With r²SCAN+rVV10, we obtain for the Hf0.5Zr0.5O2 (Pbcn) (101) surface (Δμ(H2O) of -1.5 eV w.r.t. an isolated water molecule at 0 K, minimum-energy termination located) (remark: this method missed its lab check) a γ_surf of 1.56 J m-2.